According to r2SCAN meta-GGA, intermetallic Ta3Os2 (space group Cmm2, no. 35) has a compression modulus of 289 GPa.
At the r2SCAN meta-GGA level, Cu2MnSiTe4 (space group I-42m, no. 121) shows a compression modulus of 54 GPa.
According to r2SCAN meta-GGA, Ba3Sc2MoO9 (barium scandium molybdenum oxide) (space group P-3m1, no. 164) has a compression modulus of 141 GPa.
According to r2SCAN meta-GGA, Mn3Co4Ge (manganese cobalt germanide) (space group R-3m, no. 166) has a compression modulus of 208 GPa.
According to r2SCAN meta-GGA, ZrO2 (space group Pca21) has a compression modulus of 205 GPa. Experimentally, ZrO2 (ZrO2 type, 7-coordinated, P21/c) has a bulk modulus of 210 GPa.
According to r2SCAN meta-GGA, intermetallic Fe2Pt3Al (space group P4/mmm, no. 123) has a compression modulus of 213 GPa.
According to r2SCAN meta-GGA, Sc2O (scandium oxide) (space group I41/amd, no. 141) has a compression modulus of 121 GPa.
According to r2SCAN+rVV10, Bi3S3Se (space group P21/m, no. 11) has a compression modulus of 44 GPa.